Simulation summary

NaBeAs (space group P63/mmc) by DFT-r2SCAN → gap slope with pressure 6.5 meV/GPa, theoretical gap slope with log volume -0.27 eV, theoretical least direct gap slope with log volume -5.50 eV, hydrostatic bulk modulus 41.1 GPa
LaIrO5 (space group P-1) by DFT-r2SCAN → elastic constant (C44) 62.4 GPa, elastic constant (C55) 53.9 GPa, elastic constant (C66) 68.4 GPa, elastic constant (C14) -21.6 GPa, elastic constant (C15) -8.7 GPa, elastic constant (C16) -12.2 GPa
Na3Cd2AuO6 (space group C2/m) by DFT-r2SCAN → electron density of states mass 2.6 m_e, effective density of conduction states at 300 K 1e+20 per cm³, distance to the next conduction band 0.32 eV, hole mass 2.3 m_e, hole density of states mass 3.6 m_e, effective density of valence states at 300 K 1.7e+20 per cm³
PdTi5S10 (space group P-1) by DFT-r2SCAN → elastic constant (C44) 37.7 GPa, elastic constant (C55) 48.1 GPa, elastic constant (C66) 28.4 GPa, elastic constant (C14) 5.4 GPa, elastic constant (C15) -1.3 GPa, elastic constant (C16) 2.2 GPa
CoNiP2 (space group Pmc21) by DFT-r2SCAN → elastic constant (C44) 111 GPa, elastic constant (C55) 104 GPa, elastic constant (C66) 44.0 GPa
LiBa2AsO (space group P21/m) by DFT-HSE06 → theoretical band gap 1.62 eV
Ba3SnP3 (space group P21/c) by r2SCAN+rVV10 → bulk modulus 42 GPa
CsTl(SeH)2 (space group I4/m) by r2SCAN+rVV10 shifted to the HSE06 gap → refractive index at long wavelengths 2.29, electronic permittivity 5.24, refractive index at 589 nm 2.47, birefringence at long wavelengths 0.088, birefringence at 589 nm 0.097, onset of direct absorption at 1 per μm 2.84 eV
CuMnFeO4 (space group P4122) by r2SCAN+U → effective density of valence states at 300 K 5.8e+19 per cm³, distance to the next valence band of its spin 0.00 eV, distance to the valence top of the other spin 0.54 eV
MnPd5Ga (space group P4/mmm) by DFT-r2SCAN → energy of formation -0.42 eV/atom
C14H10O2N4 (space group P-1) by r2SCAN+rVV10 → electron mass (at 7° from the normal to the bc plane) 2.6 m_e, electron mass (at 9° from b) 4.0 m_e, electron mass (at 5° from the normal to the ab plane) 7.5 m_e
CuMgMn3O8 (space group C2/m) by r2SCAN+U → quadrupole coupling size (Mg) 7.01 MHz, highest NQR line (Mg) 1.91 MHz